Calculated properties

r2SCAN with HSE06 band edges predicts that PdBi$_{2}$/Ge(111) (remark: this method failed its lab check) has an E$_{c}$ − E$_{F}$ at the interface of 0.64 eV and an E$_{F}$ − E$_{v}$ at the interface of 0.02 eV.

r2SCAN+rVV10 predicts that thortveitite-type In$_{2}$Si$_{2}$O$_{7}$(110)/cubic CaF$_{2}$(111) has an interfacial work of separation of 1.06 J/m^2, a shortest film–substrate distance of 2.14 Å and an interface dipole of 0.76 eV.